Calculated properties

Formula & System & Method & Remark & Result \\
\hline
hydrolytic cleavage of the silicon–oxygen bond of the SiO2 model compound SiF3-OSiH3 by H2O in an aqueous medium & 2 additional explicit water molecules, pure water, associative mechanism & ωB97M-V/SMD//B3LYP-D4 & this method missed its lab check & free energy of the pre-reaction complex with respect to the isolated reactants at 25 °C 20.0 kJ mol⁻¹; free-energy difference at 25 °C (first intermediate, an adduct, minus separated reactants) 8.3 kJ mol⁻¹; Gibbs free energy of the second transition state (H transfer) relative to the separated reactants at 25 °C 30.1 kJ mol⁻¹; Gibbs free energy change from the separated reactants to the second intermediate, an adduct, at 25 °C 16.1 kJ mol⁻¹; free energy of the third activated complex (H transfer) relative to the sum of the individual reactant free energies at 25 °C 27.7 kJ mol⁻¹; Gibbs energy of the third reaction intermediate (adduct) minus the summed Gibbs energies of the individual reactants at 25 °C 27.1 kJ mol⁻¹ \\
gaseous CoCp(thf) & name: (cyclopentadienyl)(tetrahydrofuran)cobalt & G0W0@ωB97X-D3(BJ)//ωB97X-D3(BJ) & not checked against measurements & IE of occupied level 1, numbered from the top with degenerate levels merged 5.5 eV; IE of occupied level 2, numbered from the top with degenerate levels merged 6.3 eV; IE of occupied level 3, numbered from the top with degenerate levels merged 6.4 eV; IE of occupied level 4, numbered from the top with degenerate levels merged 7.1 eV; IE of occupied level 5, numbered from the top with degenerate levels merged 7.5 eV; IE of occupied level 6, numbered from the top with degenerate levels merged 7.9 eV \\
aqueous cleavage of the Ge-O bond of GeH(GeH3)2-OH (a cluster model of germanium) by OH⁻ & associative pathway, 3 additional explicit waters, etchant concentration 1 mol/L & ωB97M-V/C-PCM//B3LYP-D4 & this method missed its lab check & free energy of the pre-reaction complex with respect to the isolated reactants at 25 °C 11.4 kJ mol⁻¹; Gibbs free energy difference ΔG at 25 °C of transition state 1 (Ge-O formation accompanied by H transfer) with respect to the sum of the isolated reactants 34.0 kJ mol⁻¹; relative Gibbs energy of the intermediate adduct (25 °C, separated reactants taken as zero) 23.3 kJ mol⁻¹; Gibbs free energy ΔG at 25 °C of the second transition state, in which the Ge–O bond breaks and H is transferred, referenced to infinitely separated reactants 32.9 kJ mol⁻¹; Gibbs free energy change from the separated reactants to the product complex at 25 °C 12.8 kJ mol⁻¹ \\
reaction Pt(CH3)2(CO)2* → Pt(CH3)(CO)2* + CH3* on Si-terminated PtSi(011) (axes b < a < c) precovered with 2.5 H per nm² & surface cell area 1.58 nm² & harmonic transition-state theory on optB88-vdW//rev-vdW-DF2 & the same calculation in rev-vdW-DF2 missed its lab check on clean surfaces' barriers; may be too fast, as any rise to the separated fragments isn't counted & log₁₀ of the reaction probability per gas-surface collision at 300 °C, without blocking by the layer 0.0 \\